Calculated properties

formula & space group & case & theory & remark & result \\
\hline
β-PbF₂ & - & valence-band holes & r2SCAN with spin–orbit coupling & - & thermopower S with 1e+18 carriers/cm³ at 900 K 930 μV/K; thermopower S with 1e+19 carriers/cm³ at 900 K 732 μV/K; thermopower S with 1e+20 carriers/cm³ at 900 K 533 μV/K; thermopower S with 1e+21 carriers/cm³ at 900 K 333 μV/K \\
Cu2P7 & C2/m & - & DFT (r2SCAN) & - & static dielectric constant ε0 13 \\
RbFe(HPO₃)₂ & P6₃mc, #186 & - & r2SCAN+U and HSE06 & signs depend on the cell's orientation & piezoelectric strain tensor component d15 11.2 pC/N; piezoelectric strain tensor component d31 -0.7 pC/N; piezoelectric strain tensor component d33 7.8 pC/N \\
alpha-Na₂S₂ & P6̄2m, #189 & - & DFT (r2SCAN) & - & main Raman peak position 459 1/cm; integrated intensity of the strongest Raman line as a percentage of the total 69; Raman efficiency of the strongest peak 1300 ×10⁻⁹ per cm per sr; Raman efficiency (total) 1900 ×10⁻⁹ per cm per sr; average high-frequency dielectric constant ε∞ 3.48 \\
CaP3 & P-1 & - & HSE06 with spin–orbit coupling & - & intrinsic conductivity per unit relaxation time (σ/τ) at T = 300 K 0.0018 ×10¹⁸ per Ω m s; intrinsic conductivity per unit relaxation time (σ/τ) at T = 600 K 0.12 ×10¹⁸ per Ω m s; intrinsic conductivity per unit relaxation time (σ/τ) at T = 900 K 0.64 ×10¹⁸ per Ω m s \\
RbBe₂PH₂ & Cmcm, #63 & temp. 300 K & DFT (r2SCAN) & - & 50% quantile of the κL-weighted phonon frequency distribution for a 100 nm grain size 158 1/cm; 90% quantile of the κL-weighted phonon frequency distribution for a 100 nm grain size 556 1/cm \\
ZrOs & Pm-3m & - & PBEsol with spin–orbit coupling & - & temperature coefficient of resistance (TCR) at 300 K 0.37 % per K; resistivity ρ at T = 77 K 0.61 uOhm cm; 300 K resistivity of a 8 nm line along the most conductive of the three axes 26 uOhm cm; electronic mean free path λ at T = 300 K weighted by contribution to the current 46 nm; Drude scattering time τ at 300 K 45 fs; electron thermal conductivity ke at 300 K (WF law) 160 W/(m K) \\
AuInSnS₃ & Cmcm, #63 & valence-band holes & r2SCAN with spin–orbit coupling & The undoped crystal's own electrons and holes change the coefficient by 10 μV/K or more up to 10¹⁸ per cm³ at 900 K, and the second set's often at heavier doping and lower temperature too. Those values hang on the gap, and on giving electrons and holes the same relaxation time. r2SCAN usually makes a gap too narrow. HSE06 gives these bands a gap of 1.26 eV & thermopower S with 1e+18 carriers/cm³ at 300 K 474 μV/K; thermopower S with 1e+19 carriers/cm³ at 300 K 279 μV/K; thermopower S with 1e+20 carriers/cm³ at 300 K 110 μV/K; thermopower S with 1e+21 carriers/cm³ at 300 K 30 μV/K \\
CrB-type YGe & - & - & DFT (r2SCAN) & - & wavenumber shift per unit pressure of the highest-lying mode 3.8 cm-1/GPa; −d ln ω_max/d ln V 1.53; γ_min for phonon modes with ω ≥ 50 cm-1 1.4; K0 84 GPa \\
TiAu₄ & I4/m, #87 & temp. 600 K & DFT (r2SCAN) & - & third- to second-order force ratio F3/F2 in percent at classical thermal displacements 28; four-phonon share of heat-carrying phonon scattering in per cent 20; Wigner coherence term as a percentage of total κL 13 \\
NiUO4 & Imma & - & r2SCAN+U & - & mean atomic volume 12 Å^3/atom \\
Y₂CF₂ & P3̄m1, #164 & conduction electrons & HSE06 with spin–orbit coupling & - & thermopower S with 1e+18 carriers/cm³ at 900 K -681 μV/K; thermopower S with 1e+19 carriers/cm³ at 900 K -483 μV/K; thermopower S with 1e+20 carriers/cm³ at 900 K -288 μV/K; thermopower S with 1e+21 carriers/cm³ at 900 K -120 μV/K \\